SrMnSi, (100) film, about 10 Å thick (on the ordered crystal's own axes), with Ca for the outermost Sr
functional: HSE12
calculated band gap E_g: 0.00 eV

SrMnZrN3 (P21/m, No. 11), (010) slab, 9.9 Å film
functional: HSE06
calculated band gap E_g: 0.79 eV

BaZn2Sb2, (100) film, about 13 Å thick (on the ordered crystal's own axes), with Cu for the outermost Zn
functional: SOGGA
calculated band gap E_g: 0.00 eV

Ti3Fe5RuSi2Ge (Cm, No. 8)
functional: DD-RSH-CAM
calculated band gap E_g: 1.68 eV

MgZr2Au3, film, in (101) orientation,, about 12 Å thick ({301} on the underlying tetragonal axes), with Ag for the outermost Au
functional: HSE06
calculated band gap E_g: 0.00 eV

SrMgAu2Ga2 (P-3m1, No. 164), (10-10) slab, 11.6 Å film
functional: PBEsol
calculated band gap E_g: 0.00 eV

Hf4CoP (P4/mcc, No. 124), (101) slab, 6.1 Å film
functional: PBEsol+DMFT
calculated band gap E_g: 0.00 eV

Mg3La3Ir2Au (P-62m, No. 189), (10-10) slab, 6.5 Å film
functional: PBEsol
calculated band gap E_g: 0.00 eV

Ba3As2O2Se6 (P-3m1, No. 164)
functional: B3LYP
calculated band gap E_g: 1.94 eV

SrTeO4 (strontium tellurate) (C2/c, No. 15), (001) slab, 4.1 Å film
functional: PBEsol
calculated band gap E_g: 1.71 eV

LaIrGeN (P4/nmm), (100) surface, 12.1 Å film
functional: HSE06
calculated band gap E_g: 0.00 eV

TiZn3, film, in (0001) orientation,, about 8 Å thick
functional: HSE06
calculated band gap E_g: 0.00 eV